Computed values

rhombohedral ScZnGaO4 (R3m, rhombohedral), F replacing O (next to 3 Sc and 1 Zn), sublattice concentration 1/16 / r2SCAN meta-GGA / a-axis lattice constant: 3.304 Å / c lattice constant: 25.78 Å / mean dopant-site bond length (CN = 4): 2.273 Å / per-atom volume change ΔV/V_0: 2.266 %
tetragonal In2TeS4 (I4/m, tetragonal) / HSE06 hybrid DFT / computed bandgap: 2.49 eV
tetragonal Ta2Co (I4/mcm, tetragonal), Cd replacing Ta, sublattice concentration 1/16 / r2SCAN meta-GGA / mean density of states in a window of roughly ±0.4 eV centred on E_F: 0.883 states/eV per atom
monoclinic NiCu3 (C2/m, monoclinic), neutral interstitial He atom, supercell of 32 atoms, under copper-rich conditions / SCAN+rVV10 (remark: doubtful: it includes the strain energy of another functional's geometry) / formation enthalpy: 4.18 eV
tetragonal Ga3Al2N2P3 (I-4m2, tetragonal) / MACE-MPA-0 (machine-learned potential) / Hill-averaged shear modulus G_H: 44.04 GPa / Hill Young's modulus E_H: 115.5 GPa / elastic modulus C11: 162.5 GPa / elastic modulus C12: 54.77 GPa / elastic modulus C13: 86.72 GPa / elastic modulus C33: 136.9 GPa
monoclinic Sc4AuSeS2 (P2/m, monoclinic), neutral vacancy on the Au sublattice, relative to the pure elements, supercell of 32 atoms / DFT (PBEsol) / formation enthalpy: 1.37 eV
(1 0 0)-oriented orthorhombic NbWMo4 surface (Cmm2, orthorhombic), d_slab = 4.7 Å / HSE06 hybrid DFT / vacuum work function: 3.93 eV
Mg3Zr4, film, in (101) orientation,, slab thickness ca. 9 Å, Miller indices {771} in the underlying cubic lattice, Cd substitution at the outermost Mg positions / DFT (PBEsol) / vacuum work function: 3.60 eV
triclinic Ta12MoW5 (P-1, triclinic), two widely spaced dopants / EAM (force field) / energy change ΔE on forming the pair from isolated defects: 0.004 eV
HfTiN2 (R-3m) / HSE06 hybrid DFT / computed bandgap: 0.00 eV
Fe6NiGaN2 (Fm-3m), neutral Ni vacancy, 40-atom cell / r2SCAN meta-GGA / mean outward relaxation of the nearest neighbours around the defect: 0.084 Å / maximum atomic displacement in the host lattice: 0.084 Å
tetragonal Ga2SnBi2 (I4/mmm, tetragonal), Ag replacing Bi, sublattice concentration 1/10 / HSE06 hybrid DFT / mean density of states in a window of roughly ±0.4 eV centred on E_F: 0.431 states/eV per atom
Ba2N (R-3m), (10-11) surface, 6.7 Å film / HSE06 hybrid DFT / mean density of states in a window of roughly ±0.2 eV centred on E_F: 0.390 states/eV per atom
RhPtPd4, film, in (001) orientation,, thickness ≈ 13 Å, indices referred to the ordered cell / r2SCAN meta-GGA / vacuum work function: 4.90 eV
rhombohedral NaIrPb2O6 (R3, rhombohedral), vanadium replacing Pb (site 1 of 2), sublattice concentration 1/6 / r2SCAN meta-GGA / mean density of states in a window of roughly ±0.4 eV centred on E_F: 0.421 states/eV per atom
(1 0 0)-oriented orthorhombic LuPtAl surface (Pnma, orthorhombic), d_slab = 10.0 Å / HSEsol+SOC / vacuum work function: 3.00 eV
Al2PN (Cm) / PBEsol+D3 / computed minimum vertical band gap: 2.351 eV
orthorhombic Cd2HgZnS4 (Pmm2, orthorhombic) / rVV10 / computed largest energy gap near the Fermi level: 0.533 eV / computed occupied-unoccupied gap: 0.533 eV
trigonal PbZnS2 (P3m1, trigonal), neutral vacancy on the Pb sublattice (4-fold site), relative to the pure elements, supercell of 32 atoms / BEEF-vdW (remark: doubtful: it includes the strain energy of another functional's geometry) / formation enthalpy: 1.78 eV
monoclinic Pd8AuIn2 (C2/m, monoclinic) / HSE06 hybrid DFT / computed bandgap: 0.00 eV
(11-20)-oriented trigonal MgScCu2Ga2 surface (P-3m1, trigonal), d_slab = 4.2 Å / DFT-LDA / computed bandgap: 0.00 eV
cubic LaAuCu4 (F-43m, cubic), neutral vacancy on the La sublattice, relative to the pure elements, supercell of 24 atoms / HSE06 hybrid DFT (remark: doubtful: it includes the strain energy of another functional's geometry) / formation enthalpy: 3.49 eV
monoclinic La4N2O3 (C2/m, monoclinic) / r2SCAN meta-GGA / CBM effective mass: 1.02 m_e
monoclinic Na3Li2SbO5 (Cm, monoclinic) / HSE06 hybrid DFT / formation energy per atom: -1.70 eV atom⁻¹
HfZr2NbN4 (P4/mmm), Na substituting for Zr, 1 in 8 / r2SCAN meta-GGA / mean density of states in a window of roughly ±0.4 eV centred on E_F: 0.317 states/eV per atom
orthorhombic Mg3Al13 (Amm2, orthorhombic) / rSCAN (remark: doubtful: the k-mesh, or the interpolation on it, may be too coarse) / mean density of states in a window of roughly ±0.4 eV centred on E_F: 0.310 states/eV per atom
(1 1 0)-oriented cubic ErAg2In surface (Fm-3m, cubic), d_slab = 4.9 Å / r2SCAN meta-GGA / vacuum work function: 3.46 eV
AgAl3 (P4/nmm), (101) surface, 11.3 Å film / r2SCAN meta-GGA / vacuum work function: 4.27 eV
tetragonal SrMgHfPt2 (I-4m2, tetragonal), Au replacing Pt, sublattice concentration 1/10 / r2SCAN meta-GGA / substitution energy E_sub: 1.06 eV
monoclinic Ga3Al3N2P4 (Pm, monoclinic), Ge replacing Ga (next to 3 N), sublattice concentration 1/6 / DFT (PBEsol) / computed occupied-unoccupied gap: 0.000 eV
rhombohedral Zn2In2O5 (R3m, rhombohedral) / DFT (PBEsol) / Debye temperature from elastic wave velocities: 383.0 K
infinite-layer CaCuO2, Sc replacing Ca, sublattice concentration 1/8 / r2SCAN meta-GGA / a-axis lattice constant: 3.838 Å / c lattice constant: 3.120 Å / mean dopant-site bond length (CN = 8): 2.319 Å / per-atom volume change ΔV/V_0: -1.186 %